Calculated properties

Crystal, Symmetry, System, Method, Isotropic ¹⁷O hyperfine constant A_iso [MHz], Anisotropic ¹⁷O hyperfine coupling constant b (A∥ = a + 2b) [MHz], ¹⁷O quadrupole coupling constant [MHz], Spin-up minus spin-down electron count in the atom's Voronoi cell [electrons]
bixbyite indium oxide, "Ia-3, cubic", "Tc replacing In, charge +1, spin 3/2, on the In site with 6 O at a mean 2.18 Å, about S6 symmetry, nucleus: O with 1 Tc at 2.04 Å and 3 In at 2.19 to 2.27 Å, 2.04 Å from the atom with the most spin, mean of 6 alike", DD-PBE0 on HSE06 geometries, -0.17, 2.03, -2.30, 0.063